Task: estimate the r2SCAN result for Ru2Ir3Co2(100) [No. 12] (thickness t = 4.3 Å).
Answer: near-Fermi-level density of states (DOS, window half-width ≈ 0.2 eV) 1.144 states/eV per atom, DOS spin polarization near EF -5.74 % and maximum spin magnetic moment on a single atom 2.138 Bohr magnetons

Task: estimate the HSE06 result for ZrCuAl(10-10) [No. 189] (thickness t = 17.0 Å).
Answer: near-Fermi-level density of states (DOS, window half-width ≈ 0.2 eV) 0.514 states/eV per atom